* Ir(111), with a quarter layer of O in fcc hollows (2×2), surface O atom (bonded to Ir, and to C of the adsorbate; 0.8 Å above the adsorbate-free surface's top heavy atom) beside reacted pyridine (split into C5H4N (on Ir and O) and H (on Ir)), coverage 0.98 per nm²: r2SCAN+rVV10 (remark: other products may be lower) length of the O–Ir bond 2.03 Å, O–C bond length to the adsorbate 1.29 Å